First-principles data

a T-phase (P4mm) KNbO3 (001) layer between two grounded Pt (001) contacts (17 cation planes thick, ending in KO, fcc Pt strained to fit the film, abrupt single-domain model) was studied in r²SCAN+rVV10 (remark: not checked against measurements), where its out-of-plane E-field in the film (negative if depolarizing) equals -2.7 MV/cm. The reaction O-H* + RuO4 → O-RuO3(OH)* on β-Si3N4(0001) with surface group densities of 6.0 nm⁻² (OH) and 6.0 nm⁻² (NH) (1.50 nm² supercell) was studied in r²SCAN+rVV10 (remark: the slab has a lower form), where its q_Bader of the reacting H atom at the transition state equals 0.64 e and its q_Bader of the reacting Ru atom at the transition state equals 2.40 e. the gas-phase ion-pair formation e⁻ + Si(GeH3)Cl3 → Si(GeH3)Cl2⁺ + Cl⁻ + e⁻ was studied in CCSD(T)//ωB97X-D3(BJ) (remark: not checked against measurements), where its thermodynamic threshold energy at 0 K equals 8.30 eV. Within a mean-field microkinetic model on optB88-vdW//rev-vdW-DF2 (worse than guessing on published processes), thermal ALD of WSi2 on Si-terminated tetragonal WSi2(112) from W(C6H6)2, then SiH3N(CH3)2 (doses: 10 Pa for 2 s then 100 Pa for 10 s, with 5 s purges) (remark: this model missed its lab check; the model has no sink for the precursor's carbon, so any that stays limits growth; saturation is unsure, as dense layers rebuild the surface; no growth of WSi2, with solid SiC favoured; that may be false, as this functional puts deposition too far uphill; not yet steady; the lack of growth may be false, as a ligand can't leave in the model) is found to have a net number of Si atoms deposited per unit area per cycle at 200 °C of 0.00 atoms/nm² and a net number of W atoms deposited per unit area per cycle at 200 °C of 0.00 atoms/nm².